DFT results

r²SCAN+rVV10 predicts that a surface Zr atom (bonded to 6 O; 1.4 Å below the adsorbate-free surface's top heavy atom) beside the adsorbed product of the step OH* + MeSO3H → O3SMe* + H2O on hydroxylated (-111) surface of monoclinic ZrO2 with 4.5 bridging OH groups per nm² (surface coverage 0.75 nm⁻²) (remark: the product may have lower forms) has a shortest Zr-O bond distance of 1.97 angstrom and a d_max(Zr–O) of 2.20 angstrom.